Computed values

hR24-WB3; r2SCAN; shear elastic modulus 254 GPa; elastic modulus 594 GPa